{"formula": "Al2Si", "sg": "P4/nmm", "xc": "HSE06", "energy of formation [eV per atom]": 0.18}
{"formula": "W2IrRu", "sg": "Cmmm", "xc": "BEEF-vdW", "remark": "doubtful: it includes the strain energy of another functional's geometry", "energy of formation [eV per atom]": -0.10}
{"formula": "Mg5CdO6", "sg": "P-6m2", "xc": "r2SCAN", "energy of formation [eV per atom]": -2.61}
{"formula": "TaPd", "sg": "P4/mmm", "xc": "PBEsol", "energy of formation [eV per atom]": -0.32}
{"formula": "Sr₃Ca₃Ag₄Zn₂", "sg": "#12", "xc": "PET-OMAD-S (machine-learned potential)", "energy of formation [eV per atom]": -0.21}
{"formula": "Ti2TaPb", "sg": "P4/mmm", "xc": "HSE06", "remark": "doubtful: it includes the strain energy of another functional's geometry", "energy of formation [eV per atom]": -0.10}
{"formula": "SnP (tin monophosphide)", "sg": "#160", "xc": "HSE06+D3(BJ)", "remark": "doubtful: it includes the strain energy of another functional's geometry", "energy of formation [eV per atom]": 0.05}
{"formula": "CaMgGe₃", "sg": "#31", "xc": "r2SCAN", "energy of formation [eV per atom]": -0.24}
{"formula": "SrCaLa4C2Sn2", "sg": "I4/mmm", "xc": "PET-OMAD-S (machine-learned potential)", "energy of formation [eV per atom]": -0.42}
{"formula": "Cs₂Rb₂OAt₂", "sg": "#139", "xc": "LDA", "remark": "doubtful: it includes the strain energy of another functional's geometry", "energy of formation [eV per atom]": -1.42}
{"formula": "CoPtGe₂Si₂", "sg": "#166", "xc": "PET-OMat-S (machine-learned potential)", "energy of formation [eV per atom]": -0.32}
{"formula": "TaWVC₃", "sg": "#146", "xc": "LDA", "energy of formation [eV per atom]": -0.18}
{"formula": "CdY₂PbO₆", "sg": "#146", "xc": "r²SCAN+rVV10", "energy of formation [eV per atom]": -2.52}
{"formula": "ScPdIn5", "sg": "P4/mmm", "xc": "BEEF-vdW", "energy of formation [eV per atom]": -0.29}
{"formula": "Au₂Ag₃", "sg": "#166", "xc": "MS0", "energy of formation [eV per atom]": -0.05}
{"formula": "Li₂MoBr₆", "sg": "#148", "xc": "rVV10", "energy of formation [eV per atom]": -1.27}